PBEsol+DMFT gives Co2PtNi [P4/mmm] a largest lasting moment of a d shell in the paramagnet of 1.201 μB and a largest instantaneous moment of a d shell of 1.750 μB. HISS gives a (100)-oriented film of Mo2V5 (film thickness ~9 Å, {332}-oriented with respect to the parent cubic axes, Nb in place of the outermost V) a density of states within about 0.2 eV of the Fermi level of 0.602 states/eV per atom. r2SCAN gives Pd substituting for Pt in Ti2Pt3Cu3 [R32] (1 in 12) a substitution energy of 0.5 eV. r2SCAN predicts that Al3GaS2Se4 [P1] has a hole mass (harmonic mean over directions) of 1.219 m_e, a shear modulus (Hill average) of 22.34 GPa, a Young's modulus (Hill average) of 54.69 GPa, an energy of mixing from Ga2SSe2 and Al2SSe2 in the Imm2 structure of 1.799 meV/atom, a Poisson's ratio (Hill average) of 0.224 and a longitudinal speed of sound in a polycrystal of 4.163 km/s. PBEsol gives the (010) surface of LaSb6Y5 [C2/m] (19.6 Å thin film) a density of states within about 0.2 eV of the Fermi level of 0.248 states/eV per atom. LDA gives the (11-20) surface of GeN2Zn [R3m] (8.0 Å thin film) (remark: doubtful: it includes the strain energy of another functional's geometry) a surface energy of 1.5 J/m². PBEsol gives Fe_Cr in Ag2CrPd9 [P4/mmm] (on 1 of 4 sublattice sites) (remark: not the ground state) a density of states within about 0.4 eV of the Fermi level of 1.115 states/eV per atom, a spin polarisation near the Fermi level of 14.26 % and a largest spin moment on one atom of 3.380 μB. HSE06 predicts that the (11-20) surface of Au3Sr [R-3m] (7.0 Å thin film) (remark: doubtful: it includes the strain energy of another functional's geometry) has a surface energy of 0.7 J/m².